We ran DFT-HSE06 on LaGdCo6B4 [P6/mmm] (remark: doubtful) and found that its enthalpy of mixing ΔH_mix from the P6/mmm end members GdCo3B2 and LaCo3B2 is -38.96 meV per atom.
When LaRuNiP2 [I-4m2] is calculated with DFT-PBEsol, the average volume per atom is 16.5 Å^3/atom.
When CaCu4In [#216] (+0.75% uniaxial strain along [001]) is calculated with DFT-PBEsol, the average volume per atom is 15.2 Å^3/atom.
When FePt2Mn [#12] is calculated with MACE-MPA-0 (machine-learned potential), the average volume per atom is 14.4 Å^3/atom.